Computed values

## WMo (space group Cmmm)
PBEsol + spin-orbit coupling results
superconducting Tc (mu* = 0.10): 0.33 K
superconducting Tc (mu* = 0.16): 0.00 K

## CaMgAg (space group Pnma)
r2SCAN results
superconducting Tc (mu* = 0.10): 0.00 K
superconducting Tc (mu* = 0.16): 0.00 K

## PdAg2 (space group C2/m)
r2SCAN results
superconducting Tc (mu* = 0.10): 0.00 K
superconducting Tc (mu* = 0.16): 0.00 K

## Rh₅Sr₂B₄ (space group Fmmm, orthorhombic)
r2SCAN results
superconducting Tc (mu* = 0.10): 8.7 K
superconducting Tc (mu* = 0.16): 4.1 K